Relaxed structures from a DFT study of the aqueous cleavage of the W-O bond of WO2(OH)-OWO2OH (a cluster model of WO3) by HF2⁻; 2 further explicit waters

They can include metastable forms and fragments. Learned potentials proposed many of the starting structures.

The reactants' complex (2 F, 7 H, 9 O and 2 W atoms, charge -1, singlet), relaxed in B3LYP-D4 in a continuum of water:
20
pbc="F F F"
O 0.858 1.583 -2.012
W 1.545 -0.031 -1.973
O 2.51 -0.269 -3.408
O 2.606 -0.175 -0.534
O 0.152 -1.326 -1.915
W -1.431 -1.786 -0.963
O -2.258 -3.078 -1.796
O -2.502 -0.4 -0.869
O -1.041 -2.329 0.702
F -1.008 -1.058 2.699
F 2.449 0.912 1.561
O -0.063 1.254 2.038
O -1.136 1.885 -0.107
H 2.53 0.426 0.617
H -1.031 -1.636 1.809
H 0.918 1.13 1.873
H -0.528 1.529 1.105
H -0.432 0.366 2.32
H -0.423 1.879 -0.79
H -1.714 1.126 -0.359

The products' complex (2 F, 7 H, 9 O and 2 W atoms, charge -1, singlet), relaxed in B3LYP-D4 in a continuum of water:
20
pbc="F F F"
O -1.286 -1.707 -2.728
W 0.349 -1.557 -2.11
O 0.733 0.177 -1.931
O 1.465 -2.275 -3.25
O 0.44 -2.393 -0.378
W -1.535 0.79 1.75
O -1.806 0.07 3.3
O 0.367 -0.313 1.419
O -2.884 1.859 1.553
F -2.177 -0.678 0.696
F -0.22 2.084 2.276
O -0.899 1.55 -0.32
O 2.383 0.877 0.183
H 2.412 1.841 0.282
H 1.165 -3.012 -0.187
H -0.302 1.027 -0.926
H -1.633 1.873 -0.866
H 1.149 0.201 1.055
H 1.95 0.719 -0.687
H 0.326 -1.133 0.87

An intermediate (2 F, 7 H, 9 O and 2 W atoms, charge -1, singlet), relaxed in B3LYP-D4 in a continuum of water:
20
pbc="F F F"
O -1.691 0.292 -1.985
W -2.236 -0.232 -0.384
O -3.962 0.055 -0.233
O -1.906 -1.977 -0.225
O -1.288 0.702 0.938
W 0.331 0.936 1.994
O 0.96 -0.694 1.706
O 1.351 1.393 -0.064
O -0.382 0.821 3.567
F 0.006 2.87 1.656
F 2.051 1.621 2.582
O 0.938 -0.4 -2.077
O 0.66 -2.237 -0.275
H 0.875 -1.663 0.557
H -0.363 -2.285 -0.269
H 1.413 -0.439 -2.922
H -0.002 -0.148 -2.268
H 1.268 0.749 -0.812
H 0.866 -1.624 -1.06
H 1.112 2.26 -0.426

An intermediate (2 F, 7 H, 9 O and 2 W atoms, charge -1, singlet), relaxed in B3LYP-D4 in a continuum of water:
20
pbc="F F F"
O 0.568 2.632 -0.368
W -0.58 1.754 -1.351
O -0.8 2.606 -2.852
O -2.208 1.677 -0.495
O 0.087 0.053 -1.688
W 1.001 -1.628 -1.309
O 1.246 -2.105 -2.961
O 2.462 -0.926 -0.668
O -0.651 -1.929 -0.208
F 1.372 -3.406 -0.611
F -2.364 1.182 1.855
O -0.551 -0.432 1.93
O 1.669 0.804 1.484
H -2.3 1.487 0.553
H -0.767 -2.847 0.086
H -1.339 0.268 1.924
H 0.333 0.074 1.796
H -0.65 -1.025 1.112
H 2.101 0.203 0.841
H 1.37 1.557 0.929

An intermediate (2 F, 7 H, 9 O and 2 W atoms, charge -1, singlet), relaxed in B3LYP-D4 in a continuum of water:
20
pbc="F F F"
O -3.24 -1.581 -1.619
W -1.76 -0.684 -1.327
O -0.424 -1.513 -2.136
O -1.936 0.936 -2.014
O -1.426 -0.569 0.543
W -0.248 -0.281 2.007
O 0.873 -1.702 1.548
O 1.067 0.847 0.5
O -1.17 -1.024 3.248
F -0.958 1.516 2.08
F 1.096 0.455 3.183
O -0.058 2.69 -1.05
O 1.959 -1.389 -0.828
H 1.405 -1.723 0.697
H 1.184 -1.514 -1.43
H -0.781 2.145 -1.446
H -0.511 3.377 -0.537
H 1.559 0.261 -0.116
H 2.725 -1.812 -1.245
H 0.644 1.564 -0.057

An intermediate (2 F, 7 H, 9 O and 2 W atoms, charge -1, singlet), relaxed in B3LYP-D4 in a continuum of water:
20
pbc="F F F"
O 2.9 1.24 0.791
W 1.865 -0.153 0.663
O 2.868 -1.351 -0.11
O 2.018 -0.706 2.521
O 0.788 0.342 -0.845
W -0.585 0.503 -2.155
O -0.488 2.234 -2.372
O 0.115 1.033 1.635
O 0.234 -0.15 -3.539
F -2.397 0.391 -2.867
F -1.251 -1.251 -1.304
O 0.148 -1.746 0.82
O -1.908 1.122 -0.205
H -2.337 1.991 -0.284
H 1.488 -1.46 2.822
H -0.445 -1.67 0.027
H 0.475 -2.659 0.829
H -0.184 0.695 2.494
H -2.617 0.495 0.019
H -0.685 1.101 1.059

An intermediate (2 F, 7 H, 9 O and 2 W atoms, charge -1, singlet), relaxed in B3LYP-D4 in a continuum of water:
20
pbc="F F F"
O -1.879 0.138 2.307
W -1.629 0.596 0.494
O -1.59 2.341 0.351
O -2.929 -0.024 -0.491
O -0.062 -0.055 -0.144
W 1.663 0.435 -1.382
O 2.911 1.268 -2.264
O 2.08 -1.24 -1.568
O 0.292 0.661 -2.726
F 2.417 0.684 0.392
F -1.459 -2.504 2.666
O 0.949 2.635 -0.83
O 0.304 -2.579 1.014
H 0.26 -1.731 0.514
H -0.565 0.24 -2.554
H -1.852 -0.822 2.546
H 0.07 2.697 -0.391
H 1.565 3.108 -0.248
H 0.174 -3.28 0.355
H -0.72 -2.567 1.959

An intermediate (2 F, 7 H, 9 O and 2 W atoms, charge -1, singlet), relaxed in B3LYP-D4 in a continuum of water:
20
pbc="F F F"
O -0.514 2.396 -2.885
W 0.062 1.062 -1.908
O 0.4 -0.307 -2.966
O 1.578 1.541 -1.078
O -1.241 0.622 -0.628
W -1.745 -0.528 0.842
O -2.049 -2.004 -0.009
O -3.325 0.129 1.121
O -0.764 1.181 2.016
F -1.516 -1.274 2.61
F 1.504 2.368 1.178
O 0.47 -1.114 0.805
O 1.176 -2.429 -1.375
H 1.568 2.046 0.207
H -0.632 1.01 2.963
H 1.108 -0.39 0.906
H 0.064 1.618 1.697
H 0.762 -1.63 -0.008
H 0.959 -1.743 -2.049
H 2.135 -2.554 -1.439

The products' complex (2 F, 7 H, 9 O and 2 W atoms, charge -1, singlet), relaxed in B3LYP-D4 in a continuum of water:
20
pbc="F F F"
O 3.573 1.668 -0.723
W 2.292 0.972 0.219
O 2.032 -0.617 -0.455
O 3.247 1.009 1.888
O 0.891 2.138 -0.229
W -2.293 -0.383 -0.69
O -1.291 -1.133 0.824
O -0.317 -0.867 -1.901
O -3.86 -0.18 0.024
F -2.839 -0.125 -2.532
F -2.465 -2.312 -1.182
O -1.529 1.186 -0.467
O 0.714 0.256 1.805
H -0.042 -0.295 1.443
H 0.52 -0.814 -1.381
H -1.346 -2.09 0.965
H -0.054 1.791 -0.286
H -0.331 -1.757 -2.287
H 0.303 0.963 2.327
H 2.795 0.589 2.639

The reactants' complex (2 F, 7 H, 9 O and 2 W atoms, charge -1, singlet), relaxed in B3LYP-D4 in a continuum of water:
20
pbc="F F F"
O 2.849 2.582 1.28
W 1.963 1.228 0.641
O 2.326 1.095 -1.189
O 2.47 -0.225 1.455
O 0.161 1.448 0.973
W -1.612 0.567 1.193
O -2.547 2.008 0.959
O -1.578 0.341 2.911
O -2.916 -0.778 0.744
F -0.106 -1.852 -1.542
F 1.962 -1.215 -2.319
O -1.328 0.422 -1.106
O -0.282 -1.362 1.052
H 2.223 0.212 -1.65
H 0.999 -1.536 -1.965
H -0.905 -0.43 -1.397
H -0.765 1.129 -1.463
H -3.372 -0.693 -0.109
H 0.62 -1.263 1.409
H -0.161 -1.68 0.121
